{"compound": "SnLi2S3", "space_group": "Cc, no. 9", "method": "r²SCAN+rVV10", "bulk modulus [GPa]": 35}
{"compound": "CrMn2Pb2O9", "space_group": "P-1, no. 2", "method": "r²SCAN+U", "bulk modulus [GPa]": 68}
{"compound": "half-Heusler SnNiZr", "space_group": "F-43m, no. 216", "method": "r²SCAN+rVV10", "bulk modulus [GPa]": 136}
{"compound": "Sn2Rh2Sc", "space_group": "Pmmn, no. 59", "method": "r2SCAN", "bulk modulus [GPa]": 131}